Calculated properties

[HSE06] alumina, Li diffusing interstitially, θ-phase, q = +1 (remark: this method missed its lab check): barrier height for migration in the [0 1 0] direction = 0.37 eV
[CCSD(T) embedded in RPA+] gallium oxide, N diffusing interstitially, β-phase, q = +3 (remark: this method missed its lab check): barrier height for migration in the [0 1 0] direction = 0.66 eV
[RPA+ on r²SCAN's orbitals] zinc telluride, Hf diffusing interstitially, zinc-blende, q = +1, unpaired electrons: 3 (remark: The search reached its limit of time before it had tried every likely hop, so a lower path is likelier than usual; If the spin changes on the way, to 1 unpaired electrons, the barrier in r2SCAN could be as low as 0.99 eV; this method missed its lab check): activation energy for 3D migration = 1.70 eV
[r2SCAN] yttrium fluoride (Pnma, #62), He diffusing interstitially, orthorhombic, q = 0: ΔEm ([0 1 0] direction) = 0.59 eV, three-dimensional diffusion barrier (upper limit) = 0.66 eV
[r²SCAN on a learned potential's paths] wurtzite AlN (P63mc), Al migration by the vacancy mechanism, charge: 3, path: the easiest (remark: The barrier in all three directions came out 0.12 eV below that of the easiest path, which can't be so. The two calculations differ in their size corrections or in the hops that they took to DFT, and both are that unsure): activation barrier for hopping = 2.45 eV
[HSE06] SiC, N migration by the interstitial mechanism, 4H, charge -1 (remark: this method missed its lab check): hopping barrier within the (0 0 1) plane = 2.68 eV
[r2SCAN] scandium oxide (Ia3̄, #206), In diffusing interstitially, bixbyite, q = +1: migration barrier for 3D diffusion = 1.45 eV
[CCSD(T) embedded in RPA+] beryllium oxide, Cl diffusing interstitially, wurtzite, q = -1 (remark: this method missed its lab check): activation energy for 3D migration = 2.07 eV